Calculated properties

Ni(acac)2 adsorbed on Al/Ni-terminated NiAl(110) precovered with 1.2 acac per nm², 1.64 nm² cell, acac: acetylacetonate by rev-vdW-DF2 => maximum Ni–C bond distance in the adsorbate 2.11 angstrom